First-principles data

Within transition-state theory on rev-vdW-DF2//r2SCAN+rVV10 (no better than guessing on published processes), the initial uptake of TaCl5 after the inhibitor aniline (100 Pa; a layer with a one-molecule gap in each cell wherever it stays) on pair of bare W(110) and, as its reference, amorphous SiO2 with 4.1 OH/nm² (precursor at 10 Pa) (remark: this method missed its lab check on sticking probabilities; first steps on ideal surfaces, not a film's selectivity; one patch of a glass that a learned potential made; the slab has a lower form; this approach missed its lab check on selectivity; uptake on W(110) may be too high) is found to have a base-10 logarithm of the uptake rate on W(110) relative to SiO2 at 250 °C of 0.4, a base-10 logarithm of the uptake rate on W(110) relative to SiO2 at 400 °C of 0.8 and a base-10 logarithm of the uptake rate on W(110) relative to SiO2 at 550 °C of 1.0.